With DFT (r2SCAN), we obtain for Mo₂CaO₇ [P2₁] (remark: signs depend on the cell's orientation) a r61 Pockels coefficient of 1.18 pm/V, a r43 Pockels coefficient of -0.85 pm/V, a r12 Pockels coefficient of 0.72 pm/V, a r63 Pockels coefficient of 0.50 pm/V, a r22 Pockels coefficient of 0.50 pm/V and a r41 Pockels coefficient of -0.49 pm/V.
With DFT (r2SCAN), we obtain for HfY₂CaO₆ [R3] (remark: signs depend on the cell's orientation) a r13 Pockels coefficient of -1.13 pm/V, a r11 Pockels coefficient of -1.04 pm/V, a r33 Pockels coefficient of -0.65 pm/V, a r51 Pockels coefficient of -0.46 pm/V, a r22 Pockels coefficient of -0.16 pm/V and a r41 Pockels coefficient of -0.07 pm/V.